Computed values

Q: What does r²SCAN give for grain boundary diffusion of F along the Σ3(112)[1-10] symmetric tilt boundary of fcc Ir (remark: this method missed its lab check)?
A: The ΔE_seg (reference: most stable solute site in bulk Ir, negative = segregation favored) is -1.44 eV.